First-principles data

Zr4NiBi2 (I4/mcm) | DFT-r2SCAN | λ<sub>dip</sub> (reflectance) 450 nm | R at the reflectance dip 42 %